Computed values

| compound | symmetry | method | calculated band gap [eV] |
|---|---|---|---|
| Ag4LaY5 | P4/mmm | r²SCAN | 0.0 |
| Ag2BeS4Si | I-4 | HSE06 | 3.4 |
| Sb3ScTe6 | R-3m | HSE06 | 1.0 |
| calcite-type BO3Sc | R-3c | GW (G₀W₀@r2SCAN) | 7.6 |
| In2O6SnZn | R3 | an optimally tuned hybrid with spin-orbit coupling | 3.5 |
| AlCdCuTe3 | Cm | HSE06 | 1.5 |
| Al11BiO24Se2Sr8 | P-4 | HSE06 | 3.8 |
| SbSe2 | C2/m | r2SCAN+rVV10 | 0.8 |